We ran DFT-PBEsol on LiLaTe$_{2}$ [R$\bar{3}$m] and found that its wavenumber of the lowest-lying optical phonon at the Brillouin zone centre (negative if imaginary) is 90.75 cm^-1. When Sr$_{2}$RuGa [R3m] (under biaxial strain of +1.5% in the (0001) plane, other dimensions fixed) is calculated with PET-MAD-S 1.6 (machine-learned potential), the wavenumber of the lowest-lying optical phonon at the Brillouin zone centre (negative if imaginary) is 77.14 cm^-1. We ran SevenNet-0 (machine-learned potential) on InCu$_{2}$Sn$_{4}$ [R$\bar{3}$m] (constrained to the AgCu$_{2}$Sn$_{4}$ lattice) and found that its wavenumber of the lowest-lying optical phonon at the Brillouin zone centre (negative if imaginary) is 41.90 cm^-1. We ran PET-OMAD-S (machine-learned potential) on Rb$_{2}$AuCuSe$_{2}$ [C2/m] and found that its wavenumber of the lowest-lying optical phonon at the Brillouin zone centre (negative if imaginary) is 28.67 cm^-1. When In5As4Sb [I-4] (+1.2% shear strain between [001] and [110]) is calculated with DFT-r2SCAN, the wavenumber of the lowest-lying optical phonon at the Brillouin zone centre (negative if imaginary) is 56.66 cm^-1. When Zr$_{6}$WPt [I4/mmm] (uniaxial strain ∥ [110]: -2.4%) is calculated with PET-MAD-S 1.6 (machine-learned potential), the wavenumber of the lowest-lying optical phonon at the Brillouin zone centre (negative if imaginary) is 90.53 cm^-1. When wurtzite CdS [P6$_{3}$mc] (uniaxial strain ∥ [1$\bar{1}$00]: -2.25%) is calculated with DFT (LDA), the wavenumber of the lowest-lying optical phonon at the Brillouin zone centre (negative if imaginary) is 37.97 cm^-1. When AgCu2PS4 [Pmn21] (-0.8% biaxial strain in the (001) plane) is calculated with DFT-PBEsol, the wavenumber of the lowest-lying optical phonon at the Brillouin zone centre (negative if imaginary) is 41.03 cm^-1. We ran DFT-PBEsol on Cd$_{3}$SeTe$_{2}$ [I$\bar{4}$m2] and found that its wavenumber of the lowest-lying optical phonon at the Brillouin zone centre (negative if imaginary) is 31.37 cm^-1, its lattice thermal conductivity (κ$_{xx}$ + κ$_{yy}$ + κ$_{zz}$)/3 at 300 K is 4.277 W m-1 K-1, its lattice thermal conductivity perpendicular to the c axis at 300 K is 4.636 W m-1 K-1 and its average κ$_{L}$ at 300 K (isotopically pure) is 4.339 W m-1 K-1. We ran r2SCAN+D3(BJ) on InSbSSe$_{2}$ [P3m1] (+3% [11$\bar{2}$0]/[1$\bar{1}$00] shear strain) and found that its wavenumber of the lowest-lying optical phonon at the Brillouin zone centre (negative if imaginary) is 36.45 cm^-1. When IrSnTe [P2$_{1}$/c] is calculated with DFT-PBEsol, the wavenumber of the lowest-lying optical phonon at the Brillouin zone centre (negative if imaginary) is 68.16 cm^-1. We ran DFT-r2SCAN on Ga$_{2}$AlBN$_{4}$ [P3m1] and found that its wavenumber of the lowest-lying optical phonon at the Brillouin zone centre (negative if imaginary) is 115.7 cm^-1. We ran PET-OMat-S (machine-learned potential) on Cd$_{5}$SeTe$_{4}$ [R3m] and found that its wavenumber of the lowest-lying optical phonon at the Brillouin zone centre (negative if imaginary) is 21.02 cm^-1. When CdSnPAs [I2$_{1}$2$_{1}$2$_{1}$] (+1% (100) biaxial strain) is calculated with PET-OMAD-S (machine-learned potential), the wavenumber of the lowest-lying optical phonon at the Brillouin zone centre (negative if imaginary) is 50.98 cm^-1. When LaRhF6 [R-3] is calculated with SevenNet-0 (machine-learned potential), the wavenumber of the lowest-lying optical phonon at the Brillouin zone centre (negative if imaginary) is 92.72 cm^-1. We ran PET-OMat-S (machine-learned potential) on Hg$_{5}$SSe$_{4}$ [R3m] and found that its wavenumber of the lowest-lying optical phonon at the Brillouin zone centre (negative if imaginary) is 18.53 cm^-1. We ran MACE-MPA-0+D3(BJ) (machine-learned potential) on CaPbO$_{3}$ [C2/m] and found that its wavenumber of the lowest-lying optical phonon at the Brillouin zone centre (negative if imaginary) is 82.99 cm^-1. We ran DFT-r2SCAN on Ba$_{2}$AgAuSb$_{2}$ [Pc] and found that its wavenumber of the lowest-lying optical phonon at the Brillouin zone centre (negative if imaginary) is 43.48 cm^-1. We ran SevenNet-l3i5 (machine-learned potential) on CoRh$_{2}$Pt [I$\bar{4}$m2] and found that its wavenumber of the lowest-lying optical phonon at the Brillouin zone centre (negative if imaginary) is 97.03 cm^-1. When TiS2 [P63mc] is calculated with vdW-DF3-opt2, the wavenumber of the lowest-lying optical phonon at the Brillouin zone centre (negative if imaginary) is 28.32 cm^-1. We ran SG4 on MgZnSe2 [R-3m] and found that its wavenumber of the lowest-lying optical phonon at the Brillouin zone centre (negative if imaginary) is 64.55 cm^-1. When CsSrSb [P4/nmm] is calculated with DFT-r2SCAN, the wavenumber of the lowest-lying optical phonon at the Brillouin zone centre (negative if imaginary) is 32.73 cm^-1, the lattice thermal conductivity (κ$_{xx}$ + κ$_{yy}$ + κ$_{zz}$)/3 at 300 K is 0.918 W m-1 K-1, the lattice thermal conductivity perpendicular to the c axis at 300 K is 1.090 W m-1 K-1, the c-axis phonon thermal conductivity κ$_{ph}$ at T = 300 K is 0.574 W m-1 K-1 and the average κ$_{L}$ at 300 K (isotopically pure) is 0.920 W m-1 K-1. We ran DFT-PBEsol on AlB2-type BaGa$_{2}$ [P6/mmm] and found that its wavenumber of the lowest-lying optical phonon at the Brillouin zone centre (negative if imaginary) is 78.91 cm^-1. We ran PET-MAD-S 1.6 (machine-learned potential) on Li$_{2}$MgCdBiSb [Pmm2] and found that its wavenumber of the lowest-lying optical phonon at the Brillouin zone centre (negative if imaginary) is 53.89 cm^-1. When Ir$_{2}$Pt [Immm] is calculated with SevenNet-l3i5 (machine-learned potential), the wavenumber of the lowest-lying optical phonon at the Brillouin zone centre (negative if imaginary) is 94.08 cm^-1. We ran HSE12s on Hf$_{2}$MnAu [P4/mmm] (constrained to the Hf$_{2}$MoAu lattice) and found that its wavenumber of the lowest-lying optical phonon at the Brillouin zone centre (negative if imaginary) is 82.94 cm^-1. We ran DFT-PBEsol on ZrCu$_{2}$Ni$_{2}$Ga [Imm2] (-1% (001) biaxial strain) and found that its wavenumber of the lowest-lying optical phonon at the Brillouin zone centre (negative if imaginary) is 68.41 cm^-1. When Li$_{3}$NbSe$_{2}$Te$_{2}$ [Cmm2] is calculated with DFT-HSE06, the wavenumber of the lowest-lying optical phonon at the Brillouin zone centre (negative if imaginary) is 41.09 cm^-1. When CaBi$_{2}$ [Cmcm] is calculated with MACE-MPA-0 (machine-learned potential), the wavenumber of the lowest-lying optical phonon at the Brillouin zone centre (negative if imaginary) is 15.36 cm^-1. When ScInZr2B4 [Cmmm] is calculated with MACE-MPA-0 (machine-learned potential), the wavenumber of the lowest-lying optical phonon at the Brillouin zone centre (negative if imaginary) is 64.69 cm^-1. When ZnBe$_{4}$S$_{2}$Se$_{3}$ [Imm2] is calculated with DFT-PBEsol, the wavenumber of the lowest-lying optical phonon at the Brillouin zone centre (negative if imaginary) is 69.64 cm^-1, the orientationally averaged electronic relative permittivity ε$_{r}$,∞ is 6.074 and the isotropically averaged refractive index n(λ → ∞) is 2.465. When In$_{2}$SeMoO$_{8}$ [Cmmm] is calculated with MACE-MPA-0 (machine-learned potential), the wavenumber of the lowest-lying optical phonon at the Brillouin zone centre (negative if imaginary) is -303.1 cm^-1.